DFT results

Crystal & Method & Remark & Result \\
\hline
tetragonal dimolybdenum nitride (001)/cubic chromium nitride (100) & r2SCAN+rVV10 & this method failed a lab check: work of separation & work of separation 3.96 J/m² \\
cubic triiron silicide (111)/trigonal AgScSe₂(0001) contact & r2SCAN+rVV10 with HSE06 band edges & this method failed a lab check: a barrier's change between two metals on one substrate & electron barrier 0.239 eV; hole barrier 1.11 eV \\